Calculated properties

compound; system; theory; remark; result
formation of NH3 and HfF(OH)3 from HF and Hf(OH)3(NH2) in aqueous solution; pure water as a continuum only, non-dissociated solutes at 1 mol/L; ωB97M-V/C-PCM//B3LYP-D4; checked against only a few measurements; Gibbs energy of reaction at 25 °C -145.8 kJ/mol
perovskite BaTiO3; (110) film at -2% biaxial strain, space group Amm2, pseudocubic axes a ≤ b; LDA; "not checked against measurements; the cell is polar, so this may be a frozen ferroelectric's response"; ionic polarization from formal charges 15.6 μC/cm²
baddeleyite (ZrO2); Nb at the Zr position, lowest-energy configuration for each charge state; DD-r2SCAN; not checked against measurements; "transition level above valence band (0/-1) 4.81 eV; pressure coefficient of the transition level's height above the valence band (0/-1) 27 meV/GPa; pressure coefficient of the transition level's depth below the conduction band (0/-1) -25 meV/GPa"
atomic H adsorbed on hydroxylated bixbyite Y2O3(111), with 3.1 bridging OH per nm²; surface coverage 0.52 /nm²; HSE06-D3//r2SCAN+rVV10; not checked against measurements; "adsorption energy (negative if bound) -1.48 eV; adsorption energy (against half a free H2 molecule) 0.78 eV"
W adsorbed on free-standing single-layer 2H-MoSe2; -; r2SCAN+rVV10; "the same atoms are lower as another defect; such values missed their lab check"; "transition level above valence band (0/-1) 1.33 eV; transition level below conduction band (0/-1) 0.24 eV; transition level relative to the vacuum level (0/-1) -4.25 eV"
O_i near the a-HfO2/a-InGaZn4O7 interface; distance to interface 1 = 4.3 Å, in a-HfO2, local coordination 2 Hf + 1 O at q = +2, 3 Hf at q = -2; TASK; "one site in one model; shallow levels aren't counted"; "stable charge with the Fermi level at the VBM of amorphous InGaZn4O7 1 e; stable charge with the Fermi level at the CBM of amorphous InGaZn4O7 -2 e"
reaction 2 TaI5(g) + 11 [Al(CH3)2Cl]2(g) → Ta2Al(s) + 10 Al(CH3)2I(g) + 11 Al(CH3)Cl2(g) + 13 CH3(g); -; ωB97M(2) with measured sublimation enthalpies and rev-vdW-DF2's formation energy of the solid; the same calculation in ωB97M-V missed its lab check; reaction enthalpy at 298 K 33.99 eV
SiHI* → SiI* + H* on Co/Si-terminated CoSi(100); -; rev-vdW-DF2; "not checked against measurements; a bond is so stretched that an adsorbate may be little more than its pieces"; reaction energy (each species adsorbed separately) 0.00 eV
hydrogen interstitial defect in amorphous In-Ga-Zn oxide of metal composition In:Ga:Zn = 1:4:1; averaged across samples; DD-PBE0; "a learned potential made the glass; not checked against measurements; some of its traps are shallow in r2SCAN, and may ionise in a larger cell"; transition level below conduction band (+1/-1, between each charge's most stable site) 0.19 eV
free-standing HfO2 slab (parent phase: polar orthorhombic Pca21, orientation: (101), cation layers: 10); polar c axis, bare surfaces; one-shot HSE06 on r2SCAN+rVV10 orbitals and geometries; "not checked against measurements; it may have no barrier to the lower form; only metastable; the k-mesh can miss a band edge"; "ionisation energy (polarization's positive face) 3.97 eV; ionisation energy (polarization's negative face) 7.53 eV; electron affinity (polarization's positive face) 1.41 eV; electron affinity (polarization's negative face) 4.97 eV; theoretical band gap (counting any surface states) 2.57 eV"
amorphous oxide with a metal composition of In:Ga:Zn = 1:1:4; "Zn atom (bonded to 4 O; 3.70 Å from the defect) at interstitial H (charge -1; as a hydroxyl; nearest metals Zn at 2.3 Å, In at 2.6 Å, Ga at 2.7 Å, In at 2.8 Å and Ga at 2.8 Å)"; LAK on r2SCAN geometries; "such values missed their lab check; a learned potential made the glass; it may ionize in a larger cell; metals trap two of the electrons, and in HSE06 such forms are almost never as stable as charge +1"; quadrupole coupling C_Q of ⁶⁷Zn 20.3 MHz
P42/nmc-phase HfO2 whose cation sites are 6.25% Er and whose O sites are 1.56% vacant, the vacancies compensating the dopant; cell and ions relaxed to zero stress, single Hf30Er2O63 SQS cell; r2SCAN+rVV10; not checked against measurements; "Hill bulk modulus 204 GPa; Hill shear modulus 65 GPa"
gaseous Nb(NH2)2⁺; triplet, cation of: diamidoniobium; ωB97X-D3(BJ); -; "zero-point energy 1.367 eV; lowest harmonic wavenumber 172 cm-1; highest harmonic wavenumber 3598 cm-1"
parallel bilayer of trigonal prismatic MoS2 with metal over metal and anion over anion; in-plane lattice strained -4% along both axes, site letters run upward, cations lowercase and anions uppercase; r2SCAN+rVV10; not checked against measurements; "energy relative to AbA BcB stacking 59.17 meV per unit cell; interlayer spacing between the facing atomic planes 3.705 Å"
aqueous oxidation of the Si-Si bond of SiH3-SiH3 (a cluster model of silicon) by H2O2 with H3O⁺; 3 additional explicit water molecules, 1 M preassociated etchant, single-step oxidation; r2SCAN-D4/SMD//B3LYP-D4; this method missed its lab check; "Gibbs energy barrier at 25 °C (largest rise from the reactants or any minimum reached first) 82.5 kJ/mol; log10 of the Eyring rate per bond in s⁻¹ (25 °C, 1 mol/L of preassociated etchant) -1.7"
Ru(0001), with a quarter layer of O in hcp hollows (2×2); "surface O atom (bonded to 3 Ru; level with the surface's top heavy atom; one of 4 alike)"; RPBE ΔSCF on r2SCAN+rVV10 geometries; -; core-level O 1s binding energy (from the Fermi level, calibrated to one measured line) 530.24 eV